Calculated properties

Within ωB97X-D3(BJ), gaseous CF2ClBr⁺ (doublet, cation of: bromochlorodifluoromethane) is found to have a Cl Hirshfeld spin population of 0.32 and a Br Hirshfeld spin population of 0.68. Within ωB97X-D3(BJ), gaseous MoOClI⁻ (doublet, anion of: chloroiodooxomolybdenum) is found to have a Cl Hirshfeld spin population of 0.05 and an I Hirshfeld spin population of 0.06. Within ωB97X-D3(BJ), gaseous MoOCl(OtBu)⁻ (doublet, anion of: (tert-butoxo)chlorooxomolybdenum) is found to have a Cl Hirshfeld spin population of 0.06 and a Hirshfeld spin population on the tert-butoxide ligand of 0.05.